Relaxed structures from a DFT study of Si2H6 adsorbed on fluorinated rutile TiO2(110), with 5.2 terminal F and 5.2 bridging F per nm²

They can include metastable forms and reference structures, such as a clean host or a free molecule. Learned potentials proposed many of the starting structures, and made any amorphous part.

A slab (F12H18O72Si2Ti36), relaxed in r2SCAN+rVV10 with the first 54 atoms held:
140
Lattice="10.9719 0 0 3.3121 10.4601 0 0 0 32" pbc="T T F"
H 0.694 0.504 5
H 3.074 2.247 5
H 5.455 3.991 5
H 7.835 5.734 5
H 10.216 7.477 5
H 12.597 9.221 5
H 6.2 1.511 5.433
O 2.484 1.582 5.391
O 4.865 3.325 5.391
H 8.581 3.255 5.433
H 10.962 4.998 5.433
O 7.245 5.068 5.391
H 2.371 6.741 5.433
O 9.626 6.812 5.391
H 4.751 8.485 5.433
O 12.007 8.555 5.391
H 7.132 10.228 5.433
O 3.415 10.299 5.391
O 6.676 0.872 6.001
O 9.057 2.615 6.001
O 11.438 4.358 6.001
O 2.846 6.102 6.001
O 5.227 7.845 6.001
O 7.608 9.588 6.001
Ti 0 0 7.27
Ti 5.486 0 7.27
O 9.032 0.152 7.27
O 4.321 1.591 7.27
Ti 2.381 1.743 7.27
Ti 7.867 1.743 7.27
O 11.413 1.895 7.27
O 6.701 3.335 7.27
Ti 4.761 3.487 7.27
Ti 10.247 3.487 7.27
O 2.821 3.639 7.27
O 9.082 5.078 7.27
Ti 1.656 5.23 7.27
Ti 7.142 5.23 7.27
O 5.202 5.382 7.27
O 11.463 6.821 7.27
Ti 4.037 6.973 7.27
Ti 9.523 6.973 7.27
O 7.583 7.125 7.27
O 2.871 8.565 7.27
Ti 6.417 8.717 7.27
Ti 11.903 8.717 7.27
O 9.963 8.869 7.27
O 5.252 10.308 7.27
O 6.676 0.872 8.538
O 9.057 2.615 8.538
O 11.438 4.358 8.538
O 2.846 6.102 8.538
O 5.227 7.845 8.538
O 7.608 9.588 8.538
O 2.405 1.734 9.279
O 4.785 3.478 9.28
O 7.167 5.221 9.28
O 9.547 6.965 9.28
O 11.928 8.708 9.279
O 3.337 10.451 9.279
O 8.62 0.724 10.53
Ti 6.679 0.852 10.498
O 4.76 0.999 10.544
O 11 2.466 10.529
Ti 9.06 2.597 10.5
O 7.141 2.742 10.544
O 2.409 4.21 10.53
Ti 11.441 4.338 10.5
O 9.522 4.485 10.543
O 4.79 5.954 10.529
Ti 2.849 6.083 10.498
O 11.902 6.228 10.544
O 7.17 7.697 10.529
Ti 5.23 7.826 10.5
O 3.311 7.972 10.543
O 9.55 9.44 10.53
Ti 7.61 9.569 10.5
O 5.692 9.716 10.543
Ti 1.16 0.826 10.566
Ti 3.543 2.572 10.57
Ti 5.922 4.314 10.575
Ti 8.301 6.057 10.571
Ti 10.681 7.799 10.575
Ti 13.06 9.542 10.571
O 2.394 1.738 11.82
O 4.774 3.483 11.819
O 7.155 5.225 11.82
O 9.535 6.968 11.821
O 11.916 8.712 11.819
O 3.326 10.456 11.819
O 6.695 0.858 12.519
O 9.076 2.603 12.523
O 11.452 4.343 12.522
O 2.864 6.088 12.519
O 5.246 7.833 12.522
O 7.623 9.573 12.522
Ti 5.45 0.058 13.711
Ti 7.833 1.799 13.71
Ti 10.21 3.546 13.721
Ti 12.593 5.286 13.709
Ti 4.001 7.031 13.71
Ti 6.383 8.773 13.719
O 9.028 0.169 13.801
O 4.361 1.556 13.762
O 11.41 1.911 13.812
O 6.737 3.298 13.77
O 2.818 3.656 13.801
O 9.117 5.041 13.774
O 5.199 5.398 13.805
O 11.499 6.786 13.769
O 7.579 7.142 13.808
O 2.906 8.526 13.764
O 9.961 8.885 13.805
O 5.287 10.272 13.77
Ti 10.945 0.046 13.888
Ti 2.354 1.789 13.887
Ti 4.736 3.531 13.904
Ti 7.114 5.275 13.904
Ti 9.497 7.021 13.904
Ti 11.878 8.761 13.904
F 6.688 0.866 15.017
F 9.064 2.608 15.02
F 11.451 4.359 15.02
F 2.858 6.097 15.017
F 5.236 7.838 15.019
F 7.621 9.587 15.02
F 2.454 1.692 15.642
F 3.349 10.39 15.643
F 4.805 3.434 15.654
F 7.188 5.178 15.655
F 9.572 6.922 15.654
F 11.953 8.667 15.654
H 11.184 2.421 17.126
H 5.56 9.736 17.249
H 9.99 0.679 18.292
Si 11.207 1.531 18.316
Si 2.172 0.223 18.39
H 3.385 1.079 18.381
H 11.153 2.389 19.528
H 5.483 9.888 19.646

A slab (F12H18O72Si2Ti36), relaxed in r2SCAN+rVV10 with the first 54 atoms held:
140
Lattice="10.9719 0 0 3.3121 10.4601 0 0 0 32" pbc="T T F"
H 0.694 0.504 5
H 3.074 2.247 5
H 5.455 3.991 5
H 7.835 5.734 5
H 10.216 7.477 5
H 12.597 9.221 5
H 6.2 1.511 5.433
O 2.484 1.582 5.391
O 4.865 3.325 5.391
H 8.581 3.255 5.433
H 10.962 4.998 5.433
O 7.245 5.068 5.391
H 2.371 6.741 5.433
O 9.626 6.812 5.391
H 4.751 8.485 5.433
O 12.007 8.555 5.391
H 7.132 10.228 5.433
O 3.415 10.299 5.391
O 6.676 0.872 6.001
O 9.057 2.615 6.001
O 11.438 4.358 6.001
O 2.846 6.102 6.001
O 5.227 7.845 6.001
O 7.608 9.588 6.001
Ti 0 0 7.27
Ti 5.486 0 7.27
O 9.032 0.152 7.27
O 4.321 1.591 7.27
Ti 2.381 1.743 7.27
Ti 7.867 1.743 7.27
O 11.413 1.895 7.27
O 6.701 3.335 7.27
Ti 4.761 3.487 7.27
Ti 10.247 3.487 7.27
O 2.821 3.639 7.27
O 9.082 5.078 7.27
Ti 1.656 5.23 7.27
Ti 7.142 5.23 7.27
O 5.202 5.382 7.27
O 11.463 6.821 7.27
Ti 4.037 6.973 7.27
Ti 9.523 6.973 7.27
O 7.583 7.125 7.27
O 2.871 8.565 7.27
Ti 6.417 8.717 7.27
Ti 11.903 8.717 7.27
O 9.963 8.869 7.27
O 5.252 10.308 7.27
O 6.676 0.872 8.538
O 9.057 2.615 8.538
O 11.438 4.358 8.538
O 2.846 6.102 8.538
O 5.227 7.845 8.538
O 7.608 9.588 8.538
O 2.405 1.734 9.28
O 4.786 3.478 9.279
O 7.167 5.221 9.279
O 9.547 6.964 9.279
O 11.927 8.708 9.28
O 3.336 10.451 9.28
O 8.619 0.723 10.53
Ti 6.678 0.853 10.498
O 4.76 0.998 10.544
O 10.999 2.466 10.53
Ti 9.059 2.596 10.5
O 7.141 2.742 10.544
O 2.408 4.21 10.53
Ti 11.44 4.339 10.5
O 9.521 4.486 10.542
O 4.79 5.953 10.53
Ti 2.849 6.082 10.498
O 11.902 6.229 10.543
O 7.17 7.696 10.529
Ti 5.23 7.826 10.5
O 3.311 7.972 10.544
O 9.55 9.44 10.53
Ti 7.61 9.569 10.5
O 5.692 9.715 10.543
Ti 1.16 0.827 10.573
Ti 3.539 2.569 10.574
Ti 5.918 4.311 10.572
Ti 8.303 6.057 10.565
Ti 10.686 7.803 10.572
Ti 13.065 9.545 10.574
O 2.393 1.738 11.821
O 4.774 3.482 11.819
O 7.156 5.225 11.819
O 9.536 6.969 11.82
O 11.916 8.712 11.819
O 3.325 10.455 11.82
O 6.693 0.857 12.519
O 9.075 2.603 12.522
O 11.452 4.343 12.522
O 2.864 6.088 12.519
O 5.246 7.834 12.522
O 7.622 9.574 12.523
Ti 5.452 0.055 13.71
Ti 7.83 1.801 13.711
Ti 10.212 3.543 13.719
Ti 12.592 5.287 13.71
Ti 4.002 7.029 13.71
Ti 6.38 8.776 13.721
O 9.028 0.168 13.805
O 4.356 1.555 13.771
O 11.408 1.912 13.808
O 6.734 3.295 13.764
O 2.818 3.655 13.805
O 9.118 5.042 13.771
O 5.197 5.399 13.801
O 11.501 6.786 13.765
O 7.579 7.141 13.81
O 2.906 8.528 13.77
O 9.96 8.887 13.8
O 5.287 10.272 13.774
Ti 10.943 0.045 13.904
Ti 2.354 1.79 13.905
Ti 4.735 3.529 13.905
Ti 7.114 5.276 13.887
Ti 9.496 7.019 13.888
Ti 11.878 8.761 13.904
F 6.687 0.867 15.017
F 9.064 2.608 15.02
F 11.453 4.355 15.019
F 2.857 6.097 15.017
F 5.233 7.839 15.02
F 7.621 9.586 15.02
F 7.179 5.158 15.642
F 9.589 6.929 15.643
F 2.428 1.693 15.655
F 4.81 3.438 15.655
F 11.947 8.664 15.655
F 3.357 10.407 15.655
H 7.178 7.507 17.149
H 9.563 4.616 17.226
Si 8.022 7.199 18.332
H 9.203 8.099 18.319
H 7.504 4.056 18.352
Si 8.684 4.956 18.374
H 9.445 4.7 19.625
H 7.223 7.493 19.551

A slab (F12H18O72Si2Ti36), relaxed in r2SCAN+rVV10 with the first 54 atoms held:
140
Lattice="10.9719 0 0 3.3121 10.4601 0 0 0 32" pbc="T T F"
H 0.694 0.504 5
H 3.074 2.247 5
H 5.455 3.991 5
H 7.835 5.734 5
H 10.216 7.477 5
H 12.597 9.221 5
H 6.2 1.511 5.433
O 2.484 1.582 5.391
O 4.865 3.325 5.391
H 8.581 3.255 5.433
H 10.962 4.998 5.433
O 7.245 5.068 5.391
H 2.371 6.741 5.433
O 9.626 6.812 5.391
H 4.751 8.485 5.433
O 12.007 8.555 5.391
H 7.132 10.228 5.433
O 3.415 10.299 5.391
O 6.676 0.872 6.001
O 9.057 2.615 6.001
O 11.438 4.358 6.001
O 2.846 6.102 6.001
O 5.227 7.845 6.001
O 7.608 9.588 6.001
Ti 0 0 7.27
Ti 5.486 0 7.27
O 9.032 0.152 7.27
O 4.321 1.591 7.27
Ti 2.381 1.743 7.27
Ti 7.867 1.743 7.27
O 11.413 1.895 7.27
O 6.701 3.335 7.27
Ti 4.761 3.487 7.27
Ti 10.247 3.487 7.27
O 2.821 3.639 7.27
O 9.082 5.078 7.27
Ti 1.656 5.23 7.27
Ti 7.142 5.23 7.27
O 5.202 5.382 7.27
O 11.463 6.821 7.27
Ti 4.037 6.973 7.27
Ti 9.523 6.973 7.27
O 7.583 7.125 7.27
O 2.871 8.565 7.27
Ti 6.417 8.717 7.27
Ti 11.903 8.717 7.27
O 9.963 8.869 7.27
O 5.252 10.308 7.27
O 6.676 0.872 8.538
O 9.057 2.615 8.538
O 11.438 4.358 8.538
O 2.846 6.102 8.538
O 5.227 7.845 8.538
O 7.608 9.588 8.538
O 2.404 1.736 9.279
O 4.785 3.48 9.279
O 7.166 5.222 9.28
O 9.546 6.966 9.28
O 11.927 8.709 9.28
O 3.335 10.453 9.28
O 8.618 0.724 10.532
Ti 6.677 0.853 10.498
O 4.759 0.999 10.541
O 10.999 2.468 10.532
Ti 9.059 2.597 10.498
O 7.14 2.743 10.542
O 2.407 4.211 10.533
Ti 11.439 4.34 10.499
O 9.521 4.486 10.541
O 4.788 5.954 10.532
Ti 2.847 6.084 10.498
O 11.901 6.229 10.541
O 7.169 7.698 10.532
Ti 5.229 7.827 10.498
O 3.311 7.973 10.542
O 9.549 9.441 10.532
Ti 7.609 9.57 10.499
O 5.691 9.716 10.541
Ti 1.157 0.827 10.573
Ti 3.538 2.57 10.573
Ti 5.919 4.314 10.572
Ti 8.3 6.057 10.573
Ti 10.68 7.8 10.574
Ti 13.061 9.544 10.573
O 2.394 1.738 11.821
O 4.775 3.48 11.82
O 7.156 5.225 11.82
O 9.538 6.965 11.824
O 11.916 8.711 11.821
O 3.326 10.454 11.82
O 6.687 0.862 12.52
O 9.07 2.61 12.52
O 11.448 4.353 12.524
O 2.856 6.095 12.52
O 5.242 7.839 12.52
O 7.62 9.58 12.522
Ti 5.448 0.058 13.713
Ti 7.83 1.799 13.709
Ti 10.211 3.542 13.716
Ti 12.593 5.287 13.714
Ti 4.002 7.031 13.709
Ti 6.38 8.776 13.714
O 9.026 0.173 13.793
O 4.353 1.558 13.776
O 11.406 1.916 13.801
O 6.736 3.302 13.777
O 2.814 3.659 13.8
O 9.113 5.043 13.787
O 5.194 5.401 13.792
O 11.498 6.79 13.786
O 7.579 7.146 13.802
O 2.903 8.53 13.778
O 9.955 8.886 13.801
O 5.285 10.275 13.777
Ti 10.941 0.047 13.902
Ti 2.352 1.79 13.904
Ti 4.734 3.535 13.9
Ti 7.114 5.277 13.902
Ti 9.494 7.021 13.905
Ti 11.874 8.763 13.904
F 6.688 0.867 15.018
F 9.067 2.596 15.015
F 11.451 4.351 15.021
F 2.87 6.092 15.014
F 5.237 7.839 15.018
F 7.617 9.585 15.021
F 2.42 1.704 15.655
F 4.799 3.448 15.652
F 7.153 5.205 15.655
F 9.562 6.934 15.661
F 11.934 8.707 15.657
F 3.349 10.421 15.654
H 12.237 6.361 17.044
H 9.18 4.326 17.098
H 11.112 2.997 17.652
Si 10.256 4.127 18.101
Si 11.518 6.081 18.311
H 10.646 7.239 18.629
H 9.629 3.763 19.397
H 12.526 5.926 19.391

A slab (F12H18O72Si2Ti36), relaxed in r2SCAN+rVV10 with the first 54 atoms held:
140
Lattice="10.9719 0 0 3.3121 10.4601 0 0 0 32" pbc="T T F"
H 0.694 0.504 5
H 3.074 2.247 5
H 5.455 3.991 5
H 7.835 5.734 5
H 10.216 7.477 5
H 12.597 9.221 5
H 6.2 1.511 5.433
O 2.484 1.582 5.391
O 4.865 3.325 5.391
H 8.581 3.255 5.433
H 10.962 4.998 5.433
O 7.245 5.068 5.391
H 2.371 6.741 5.433
O 9.626 6.812 5.391
H 4.751 8.485 5.433
O 12.007 8.555 5.391
H 7.132 10.228 5.433
O 3.415 10.299 5.391
O 6.676 0.872 6.001
O 9.057 2.615 6.001
O 11.438 4.358 6.001
O 2.846 6.102 6.001
O 5.227 7.845 6.001
O 7.608 9.588 6.001
Ti 0 0 7.27
Ti 5.486 0 7.27
O 9.032 0.152 7.27
O 4.321 1.591 7.27
Ti 2.381 1.743 7.27
Ti 7.867 1.743 7.27
O 11.413 1.895 7.27
O 6.701 3.335 7.27
Ti 4.761 3.487 7.27
Ti 10.247 3.487 7.27
O 2.821 3.639 7.27
O 9.082 5.078 7.27
Ti 1.656 5.23 7.27
Ti 7.142 5.23 7.27
O 5.202 5.382 7.27
O 11.463 6.821 7.27
Ti 4.037 6.973 7.27
Ti 9.523 6.973 7.27
O 7.583 7.125 7.27
O 2.871 8.565 7.27
Ti 6.417 8.717 7.27
Ti 11.903 8.717 7.27
O 9.963 8.869 7.27
O 5.252 10.308 7.27
O 6.676 0.872 8.538
O 9.057 2.615 8.538
O 11.438 4.358 8.538
O 2.846 6.102 8.538
O 5.227 7.845 8.538
O 7.608 9.588 8.538
O 2.405 1.736 9.28
O 4.785 3.48 9.28
O 7.166 5.222 9.28
O 9.546 6.966 9.28
O 11.927 8.71 9.279
O 3.336 10.453 9.279
O 8.618 0.724 10.532
Ti 6.677 0.854 10.499
O 4.76 1 10.541
O 10.999 2.467 10.532
Ti 9.058 2.596 10.498
O 7.14 2.743 10.541
O 2.408 4.211 10.532
Ti 11.439 4.34 10.498
O 9.521 4.486 10.542
O 4.788 5.954 10.532
Ti 2.847 6.083 10.499
O 11.902 6.229 10.541
O 7.169 7.698 10.533
Ti 5.228 7.826 10.498
O 3.31 7.973 10.541
O 9.55 9.441 10.533
Ti 7.609 9.57 10.498
O 5.691 9.716 10.542
Ti 1.157 0.826 10.572
Ti 3.537 2.57 10.573
Ti 5.918 4.313 10.574
Ti 8.299 6.056 10.573
Ti 10.679 7.8 10.573
Ti 13.06 9.543 10.573
O 2.394 1.739 11.82
O 4.777 3.478 11.824
O 7.154 5.225 11.821
O 9.537 6.967 11.821
O 11.917 8.711 11.821
O 3.326 10.453 11.82
O 6.687 0.866 12.524
O 9.066 2.608 12.52
O 11.453 4.352 12.52
O 2.859 6.094 12.522
O 5.238 7.835 12.52
O 7.621 9.584 12.52
Ti 5.449 0.055 13.716
Ti 7.832 1.801 13.714
Ti 10.213 3.544 13.709
Ti 12.591 5.289 13.714
Ti 3.999 7.032 13.714
Ti 6.381 8.773 13.709
O 9.025 0.172 13.8
O 4.352 1.556 13.787
O 11.405 1.915 13.792
O 6.737 3.303 13.787
O 2.818 3.66 13.801
O 9.114 5.043 13.778
O 5.194 5.4 13.801
O 11.496 6.788 13.777
O 7.577 7.146 13.792
O 2.904 8.531 13.776
O 9.957 8.889 13.801
O 5.287 10.275 13.777
Ti 10.944 0.049 13.901
Ti 2.353 1.79 13.902
Ti 4.733 3.534 13.905
Ti 7.113 5.276 13.904
Ti 9.492 7.02 13.902
Ti 11.875 8.764 13.904
F 6.69 0.865 15.021
F 9.081 2.605 15.014
F 11.448 4.353 15.018
F 2.856 6.098 15.021
F 5.239 7.84 15.018
F 7.618 9.569 15.015
F 2.392 1.719 15.655
F 4.801 3.449 15.661
F 7.172 5.222 15.657
F 9.559 6.935 15.654
F 11.943 8.678 15.656
F 3.35 10.422 15.653
H 7.486 2.883 17.042
H 4.427 0.856 17.094
H 9.665 9.985 17.663
Si 5.498 0.66 18.104
Si 6.764 2.611 18.309
H 5.896 3.773 18.621
H 4.864 0.303 19.398
H 7.771 2.457 19.391

A slab (F12H18O72Si2Ti36), relaxed in r2SCAN+rVV10 with the first 54 atoms held:
140
Lattice="10.9719 0 0 3.3121 10.4601 0 0 0 32" pbc="T T F"
H 0.694 0.504 5
H 3.074 2.247 5
H 5.455 3.991 5
H 7.835 5.734 5
H 10.216 7.477 5
H 12.597 9.221 5
H 6.2 1.511 5.433
O 2.484 1.582 5.391
O 4.865 3.325 5.391
H 8.581 3.255 5.433
H 10.962 4.998 5.433
O 7.245 5.068 5.391
H 2.371 6.741 5.433
O 9.626 6.812 5.391
H 4.751 8.485 5.433
O 12.007 8.555 5.391
H 7.132 10.228 5.433
O 3.415 10.299 5.391
O 6.676 0.872 6.001
O 9.057 2.615 6.001
O 11.438 4.358 6.001
O 2.846 6.102 6.001
O 5.227 7.845 6.001
O 7.608 9.588 6.001
Ti 0 0 7.27
Ti 5.486 0 7.27
O 9.032 0.152 7.27
O 4.321 1.591 7.27
Ti 2.381 1.743 7.27
Ti 7.867 1.743 7.27
O 11.413 1.895 7.27
O 6.701 3.335 7.27
Ti 4.761 3.487 7.27
Ti 10.247 3.487 7.27
O 2.821 3.639 7.27
O 9.082 5.078 7.27
Ti 1.656 5.23 7.27
Ti 7.142 5.23 7.27
O 5.202 5.382 7.27
O 11.463 6.821 7.27
Ti 4.037 6.973 7.27
Ti 9.523 6.973 7.27
O 7.583 7.125 7.27
O 2.871 8.565 7.27
Ti 6.417 8.717 7.27
Ti 11.903 8.717 7.27
O 9.963 8.869 7.27
O 5.252 10.308 7.27
O 6.676 0.872 8.538
O 9.057 2.615 8.538
O 11.438 4.358 8.538
O 2.846 6.102 8.538
O 5.227 7.845 8.538
O 7.608 9.588 8.538
O 2.408 1.737 9.295
O 4.792 3.484 9.308
O 7.161 5.219 9.324
O 9.544 6.964 9.324
O 11.913 8.699 9.308
O 3.326 10.444 9.296
Ti 1.21 0.862 10.401
O 8.627 0.717 10.537
Ti 6.689 0.862 10.48
O 11.012 2.454 10.531
Ti 9.072 2.601 10.479
Ti 3.686 2.678 10.528
O 2.416 4.203 10.537
Ti 11.455 4.346 10.479
Ti 2.86 6.093 10.48
Ti 8.353 6.092 10.531
O 7.172 7.698 10.548
Ti 5.239 7.836 10.482
Ti 13.015 9.51 10.528
Ti 7.621 9.58 10.481
O 5.682 9.731 10.547
O 4.754 1.009 10.55
O 7.142 2.748 10.566
O 9.523 4.487 10.561
O 4.794 5.952 10.552
O 11.9 6.233 10.566
O 3.307 7.984 10.551
O 9.553 9.437 10.553
Ti 6.016 4.384 10.671
Ti 10.686 7.803 10.673
O 0.023 0.008 11.834
O 2.382 1.731 11.832
O 4.766 3.473 11.855
O 7.161 5.226 11.866
O 9.534 6.964 11.864
O 11.929 8.719 11.855
O 6.693 0.858 12.536
O 9.087 2.587 12.534
O 11.466 4.331 12.533
O 2.867 6.091 12.538
O 5.237 7.84 12.534
O 7.619 9.585 12.533
Ti 2.407 1.733 13.614
Ti 3.325 10.447 13.615
Ti 7.865 1.749 13.727
Ti 10.255 3.492 13.716
Ti 1.661 5.242 13.729
Ti 4.07 6.943 13.734
Ti 6.438 8.699 13.726
Ti 8.829 10.425 13.731
O 6.728 3.289 13.841
O 9.12 5.037 13.827
O 5.192 5.389 13.843
O 11.511 6.793 13.835
O 7.581 7.141 13.835
O 9.972 8.889 13.842
O 9.066 0.173 13.874
O 4.322 1.549 13.87
O 11.43 1.893 13.902
O 2.802 3.619 13.874
O 2.926 8.565 13.875
O 5.273 10.287 13.857
Ti 4.758 3.461 13.997
Ti 7.158 5.222 13.959
Ti 9.539 6.964 13.961
Ti 11.942 8.721 14.002
F 6.695 0.854 15.054
F 9.079 2.607 15.06
F 11.448 4.351 15.058
F 2.863 6.09 15.056
F 5.25 7.838 15.06
F 7.619 9.575 15.058
F 7.163 5.214 15.721
F 9.548 6.953 15.72
F 4.756 3.47 15.76
F 11.932 8.716 15.762
F 0.154 0.14 15.977
F 2.27 1.587 15.969
Si 0.942 1.261 16.827
H 11.117 2.479 16.915
H 6.92 2.644 17.151
H 8.838 1.299 17.766
H 8.983 3.705 17.886
H 1.373 0.628 18.076
Si 8.079 2.545 18.062
H 7.62 2.484 19.47

A slab (F12H18O72Si2Ti36), relaxed in r2SCAN+rVV10 with the first 54 atoms held:
140
Lattice="10.9719 0 0 3.3121 10.4601 0 0 0 32" pbc="T T F"
H 0.694 0.504 5
H 3.074 2.247 5
H 5.455 3.991 5
H 7.835 5.734 5
H 10.216 7.477 5
H 12.597 9.221 5
H 6.2 1.511 5.433
O 2.484 1.582 5.391
O 4.865 3.325 5.391
H 8.581 3.255 5.433
H 10.962 4.998 5.433
O 7.245 5.068 5.391
H 2.371 6.741 5.433
O 9.626 6.812 5.391
H 4.751 8.485 5.433
O 12.007 8.555 5.391
H 7.132 10.228 5.433
O 3.415 10.299 5.391
O 6.676 0.872 6.001
O 9.057 2.615 6.001
O 11.438 4.358 6.001
O 2.846 6.102 6.001
O 5.227 7.845 6.001
O 7.608 9.588 6.001
Ti 0 0 7.27
Ti 5.486 0 7.27
O 9.032 0.152 7.27
O 4.321 1.591 7.27
Ti 2.381 1.743 7.27
Ti 7.867 1.743 7.27
O 11.413 1.895 7.27
O 6.701 3.335 7.27
Ti 4.761 3.487 7.27
Ti 10.247 3.487 7.27
O 2.821 3.639 7.27
O 9.082 5.078 7.27
Ti 1.656 5.23 7.27
Ti 7.142 5.23 7.27
O 5.202 5.382 7.27
O 11.463 6.821 7.27
Ti 4.037 6.973 7.27
Ti 9.523 6.973 7.27
O 7.583 7.125 7.27
O 2.871 8.565 7.27
Ti 6.417 8.717 7.27
Ti 11.903 8.717 7.27
O 9.963 8.869 7.27
O 5.252 10.308 7.27
O 6.676 0.872 8.538
O 9.057 2.615 8.538
O 11.438 4.358 8.538
O 2.846 6.102 8.538
O 5.227 7.845 8.538
O 7.608 9.588 8.538
O 2.393 1.729 9.295
O 4.787 3.482 9.294
O 7.171 5.229 9.308
O 9.54 6.964 9.324
O 11.923 8.709 9.324
O 3.321 10.444 9.308
Ti 3.589 2.607 10.4
Ti 1.112 0.793 10.529
Ti 6.688 0.866 10.48
O 4.75 1.015 10.544
O 11.008 2.461 10.54
Ti 9.07 2.606 10.48
O 7.135 2.753 10.549
O 2.42 4.198 10.536
Ti 11.451 4.347 10.48
Ti 6.066 4.421 10.527
O 4.796 5.946 10.539
Ti 2.861 6.092 10.481
Ti 5.241 7.835 10.481
Ti 10.732 7.839 10.533
Ti 7.617 9.581 10.48
O 5.686 9.727 10.549
O 8.621 0.722 10.554
O 9.521 4.492 10.563
O 11.902 6.232 10.559
O 7.174 7.697 10.555
O 3.308 7.978 10.564
O 9.551 9.442 10.55
Ti 8.398 6.128 10.67
Ti 13.066 9.547 10.672
O 2.409 1.742 11.832
O 4.767 3.471 11.83
O 0.025 0.003 11.855
O 7.146 5.216 11.856
O 9.54 6.97 11.866
O 11.914 8.709 11.865
O 6.683 0.874 12.534
O 9.073 2.605 12.537
O 11.458 4.341 12.532
O 2.87 6.085 12.533
O 5.243 7.836 12.539
O 7.613 9.591 12.535
Ti 2.393 1.733 13.614
Ti 4.78 3.486 13.611
Ti 7.898 1.715 13.729
Ti 10.25 3.499 13.729
Ti 1.667 5.229 13.723
Ti 4.036 6.986 13.732
Ti 6.446 8.687 13.733
Ti 8.822 10.438 13.72
O 9.038 0.178 13.84
O 9.104 5.036 13.841
O 11.498 6.787 13.833
O 7.568 7.135 13.844
O 2.915 8.54 13.842
O 9.956 8.888 13.833
O 4.343 1.579 13.887
O 11.449 1.92 13.874
O 6.699 3.295 13.872
O 2.828 3.639 13.855
O 5.182 5.367 13.869
O 5.302 10.308 13.874
Ti 0.036 0.009 14
Ti 7.137 5.207 13.994
Ti 9.54 6.963 13.962
Ti 11.919 8.708 13.962
F 6.685 0.858 15.059
F 9.078 2.606 15.054
F 11.459 4.354 15.058
F 2.857 6.087 15.059
F 5.241 7.837 15.058
F 7.626 9.588 15.062
F 9.534 6.962 15.722
F 11.917 8.715 15.722
F 0.027 0.006 15.762
F 7.135 5.2 15.762
F 4.602 3.404 15.945
F 2.572 1.852 15.974
Si 3.797 2.374 16.888
H 7.433 2.481 17.135
H 4.656 1.23 17.194
H 3.205 3.126 17.994
Si 7.197 3.23 18.387
H 5.754 3.603 18.445
H 8.018 4.456 18.45
H 7.476 2.355 19.55

A slab (F12H18O72Si2Ti36), relaxed in r2SCAN+rVV10 with the first 54 atoms held:
140
Lattice="10.9719 0 0 3.3121 10.4601 0 0 0 32" pbc="T T F"
H 0.694 0.504 5
H 3.074 2.247 5
H 5.455 3.991 5
H 7.835 5.734 5
H 10.216 7.477 5
H 12.597 9.221 5
H 6.2 1.511 5.433
O 2.484 1.582 5.391
O 4.865 3.325 5.391
H 8.581 3.255 5.433
H 10.962 4.998 5.433
O 7.245 5.068 5.391
H 2.371 6.741 5.433
O 9.626 6.812 5.391
H 4.751 8.485 5.433
O 12.007 8.555 5.391
H 7.132 10.228 5.433
O 3.415 10.299 5.391
O 6.676 0.872 6.001
O 9.057 2.615 6.001
O 11.438 4.358 6.001
O 2.846 6.102 6.001
O 5.227 7.845 6.001
O 7.608 9.588 6.001
Ti 0 0 7.27
Ti 5.486 0 7.27
O 9.032 0.152 7.27
O 4.321 1.591 7.27
Ti 2.381 1.743 7.27
Ti 7.867 1.743 7.27
O 11.413 1.895 7.27
O 6.701 3.335 7.27
Ti 4.761 3.487 7.27
Ti 10.247 3.487 7.27
O 2.821 3.639 7.27
O 9.082 5.078 7.27
Ti 1.656 5.23 7.27
Ti 7.142 5.23 7.27
O 5.202 5.382 7.27
O 11.463 6.821 7.27
Ti 4.037 6.973 7.27
Ti 9.523 6.973 7.27
O 7.583 7.125 7.27
O 2.871 8.565 7.27
Ti 6.417 8.717 7.27
Ti 11.903 8.717 7.27
O 9.963 8.869 7.27
O 5.252 10.308 7.27
O 6.676 0.872 8.538
O 9.057 2.615 8.538
O 11.438 4.358 8.538
O 2.846 6.102 8.538
O 5.227 7.845 8.538
O 7.608 9.588 8.538
O 2.405 1.734 9.281
O 4.786 3.478 9.28
O 7.167 5.221 9.279
O 9.548 6.965 9.277
O 11.926 8.706 9.281
O 3.338 10.452 9.28
O 8.618 0.723 10.528
Ti 6.677 0.855 10.499
O 4.76 0.998 10.544
O 11 2.467 10.53
Ti 9.061 2.594 10.499
O 7.141 2.742 10.544
O 2.408 4.21 10.53
Ti 11.44 4.34 10.5
O 9.521 4.485 10.544
O 4.79 5.954 10.528
Ti 2.851 6.081 10.499
O 11.903 6.229 10.543
O 7.17 7.696 10.53
Ti 5.228 7.828 10.499
O 3.311 7.972 10.543
O 9.55 9.439 10.53
Ti 7.612 9.567 10.5
O 5.692 9.715 10.544
Ti 1.161 0.828 10.566
Ti 3.54 2.57 10.576
Ti 5.919 4.312 10.575
Ti 8.297 6.053 10.57
Ti 10.691 7.805 10.554
Ti 13.066 9.547 10.587
O 2.394 1.738 11.821
O 4.774 3.482 11.822
O 7.153 5.227 11.819
O 9.538 6.967 11.816
O 11.915 8.714 11.819
O 3.324 10.455 11.821
O 6.693 0.859 12.522
O 9.074 2.595 12.521
O 11.456 4.343 12.521
O 2.868 6.086 12.521
O 5.243 7.831 12.521
O 7.624 9.576 12.522
Ti 5.449 0.06 13.717
Ti 7.834 1.795 13.712
Ti 10.209 3.547 13.713
Ti 12.59 5.29 13.714
Ti 4.004 7.026 13.713
Ti 6.38 8.775 13.715
O 9.028 0.167 13.81
O 4.357 1.556 13.772
O 11.408 1.91 13.807
O 6.737 3.299 13.774
O 2.819 3.655 13.808
O 9.111 5.035 13.753
O 5.2 5.398 13.81
O 11.506 6.788 13.755
O 7.578 7.142 13.802
O 2.906 8.527 13.774
O 9.96 8.885 13.804
O 5.285 10.271 13.771
Ti 10.946 0.044 13.908
Ti 2.35 1.793 13.902
Ti 4.736 3.531 13.908
Ti 7.118 5.269 13.91
Ti 9.49 7.027 13.853
Ti 11.881 8.757 13.91
F 6.687 0.866 15.02
F 9.068 2.611 15.02
F 11.444 4.359 15.018
F 2.856 6.097 15.02
F 5.239 7.84 15.02
F 7.615 9.587 15.019
F 9.596 6.882 15.611
F 2.429 1.688 15.652
F 4.809 3.435 15.658
F 7.198 5.183 15.66
F 11.946 8.658 15.66
F 3.359 10.408 15.658
H 9.466 9.149 17.431
H 7.521 7.731 17.47
H 9.507 5.012 17.846
H 11.455 6.429 17.805
Si 8.764 8.09 18.203
Si 10.141 6.206 18.461
H 8.374 8.66 19.518
H 10.382 5.916 19.898
